formula, system, theory, remark, result
otherwise H-covered Si(001)-2×1, "band of the antisymmetric Si-H stretch of SiH3 bonded to Ge (2 modes per cell) at the reacting site after the step SiH3CH3(g) → SiH3* + CH3* (at the two atoms of one dimer (bare Ge and bare Ge)), 2.4 nm² cell", r²SCAN+rVV10, "not checked against measurements; this method's intensities are noisy on Si and Ge, and weak ones by twofold or more; the product may have lower forms", infrared band strength per cell for out-of-plane polarisation 0.3 km/mol
alpha-cristobalite SiO2 (101) surface carrying 4.9 × 10¹⁴ single silanols/cm², "band of the Si-Cl stretch of Cl bonded to Si (mixed with the skeletal bend at Si bonded to two C, Cl and O; one mode per cell) at the reacting site after the step O-H* + SiMe3Cl → O-SiMe2Cl* + CH4, in-plane cell area of 1.6 nm²", GGA-PBEsol, not checked against measurements; the product may have lower forms, infrared band strength per cell for out-of-plane polarisation 1.7 km/mol
β-Si3N4(0001) surface terminated with 6.0 NH2 and 6.0 NH per nm², "band of the Si-I stretch of I bonded to Si (mixed with the skeletal bend at SiH2 bonded to I and N; one mode per cell) at the reacting site after the step N-H* + SiH2I2 → N-SiH2I* + HI, in-plane cell area of 1.5 nm²", GGA-PBEsol, "not checked against measurements; the product may have lower forms; less sure, as it couples to atoms that were held; rough, from few k-points", "infrared intensity per cell, sum of the two in-plane polarizations 47 km/mol"